DFT results

Q: What does r2SCAN+U give for La3NdNi2Ti2O12 [P-1] (remark: 4f moments left out)?
A: The max. atomic moment is 1.66 μ_B, the spontaneous magnetization is 0.00 T and the ferromagnetic stabilization energy relative to the lowest competing magnetic order is -56 meV per magnetic atom.

Task: estimate the r2SCAN+rVV10 result for Tc4K3O12 [P23, cubic] (remark: the magnetic order is undecided).
Answer: max. atomic moment 0.18 μ_B, spontaneous magnetization 0.06 T, modulus of the electron spin polarization P(E_F) 4 % and ferromagnetic stabilization energy relative to the lowest competing magnetic order 3 meV per magnetic atom

Task: estimate the r2SCAN+U result for Fe4PbSr6O10Cl6 [P4/mmm, tetragonal].
Answer: max. atomic moment 3.78 μ_B, spontaneous magnetization 0.00 T and ferromagnetic stabilization energy relative to the lowest competing magnetic order -298 meV per magnetic atom

Task: estimate the DFT-PBEsol result for MnFeAl4N6 [R3m] (remark: the magnetic order is undecided).
Answer: max. atomic moment 1.35 μ_B, spontaneous magnetization 0.13 T, modulus of the electron spin polarization P(E_F) 31 % and ferromagnetic stabilization energy relative to the lowest competing magnetic order 0.0 meV per magnetic atom

Task: estimate the r2SCAN+U result for maricite NiNaPO4 [Pnma, orthorhombic].
Answer: max. atomic moment 1.72 μ_B, spontaneous magnetization 0.00 T and ferromagnetic stabilization energy relative to the lowest competing magnetic order -5 meV per magnetic atom

Task: estimate the DFT-r2SCAN result for CdZn3Mn4S8 [P1].
Answer: max. atomic moment 4.16 μ_B, spontaneous magnetization 0.00 T and ferromagnetic stabilization energy relative to the lowest competing magnetic order -102 meV per magnetic atom

Q: What does DFT-r2SCAN give for NiHf4Si [P4/mcc, tetragonal] (remark: the magnetic order is undecided)?
A: The max. atomic moment is 0.05 μ_B, the spontaneous magnetization is 0.05 T and the modulus of the electron spin polarization P(E_F) is 9 %.

Q: What does DFT-r2SCAN give for VMg3S4 [Pm-3m, cubic]?
A: The max. atomic moment is 2.48 μ_B, the spontaneous magnetization is 0.00 T and the ferromagnetic stabilization energy relative to the lowest competing magnetic order is -86 meV per magnetic atom.